First-principles data

Rb2AgNbSe4 in Fddd / r2SCAN+rVV10 / K_0: 20 GPa
ZnAu2SnTe3S in Cc / r2SCAN+rVV10 / K_0: 31 GPa
GaTiF6 in P-1 / r2SCAN+U / K_0: 29 GPa
Y4Pt3Si in Pm / DFT (r2SCAN) / K_0: 105 GPa